First-principles data

When a neutral P monovacancy in ZnSnAsP [Cc] (pure-element reservoirs, 32-atom supercell) is calculated with DFT (r2SCAN), the formation energy is 1.9 eV.

When the (10-10) face of nickel monoaluminide (NiAl) [R-3m] (8.7 Å thick film) is calculated with r2SCAN+rVV10, the density of states within about 0.2 eV of the Fermi level is 0.561 states/eV per atom.

When a Sb-on-Bi substitution in Ba4Bi3 [I-43d] (1/12 substitution) is calculated with PET-OMat-S (machine-learned potential), the substitution energy is -0.3 eV.

We ran DFT (PBE) on As substituting for Te in CdHg3Te4 [P-43m] (12.5% As) and found that its lattice constant a is 6.579 Å, its mean distance from the doped site to its 4 nearest neighbours is 2.629 Å and its change in volume per atom is -3.107 %.

When the (110) surface of Fe (Im-3m) is measured, the work function is 5.05 eV (bcc, single crystal, (110) face). We ran DFT (PBE) on the (110) surface of bcc Fe [Im-3m] (6.0 Å film) and found that its work function is 4.9 eV.

We ran HSE06@PBE on RbKCl2 (110) [P4/mmm] (9.8 Å thick film) and found that its theoretical smallest direct gap is 5.984 eV.

When molybdenum mononitride (MoN) [P63/mmc] is calculated with DFT (PBEsol), the density of states within about 0.4 eV of the Fermi level is 0.427 states/eV per atom.

When a freestanding sheet of InScTe3 [Cm] (2 ML) is calculated with DFT-LDA (remark: doubtful), the work function is 5.0 eV.

When an Au-on-Hg substitution in HgZnSSe [R3m] (doped with 25% gold, biaxially strained by +3% in the ordered crystal's own (0001) plane) is calculated with DFT (PBE), the lattice constant a is 4.229 Å, the lattice constant c is 20.00 Å, the mean distance from the doped site to its 4 nearest neighbours is 2.565 Å and the change in volume per atom is -1.086 %.

We ran DFT (r2SCAN) on PbSbAsO6 (11-20) [P312] (10.4 Å thick film) and found that its electron affinity is 4.6 eV.

We ran DFT-LDA on a sheet of NbWSe4 [Cm] (2 layers) and found that its density of states within about 0.2 eV of the Fermi level is 0.556 states/eV per atom.

We ran r2SCAN+rVV10 on Hf3Ge3N4O6 [Amm2] and found that its theoretical band gap is 1.5 eV.

We ran MACE-MPA-0 (machine-learned potential) on SnSi2Ge3 [Cm] and found that its bulk modulus is 64 GPa.

We ran PBE+D3(BJ) on a neutral H interstitial in MoAs2 [I4/mmm] (27-atom cell) and found that its density of states within about 0.4 eV of the Fermi level is 0.633 states/eV per atom.

When InGaAl2Se6 [R3] is calculated with DFT (PBEsol), the lattice constant a is 6.541 Å and the lattice constant c is 17.61 Å.

When a neutral F monovacancy in cubic rubidium calcium fluoride (pure-element reservoirs, 40-atom supercell) is calculated with SevenNet-l3i5 (machine-learned potential), the formation energy is 4.8 eV.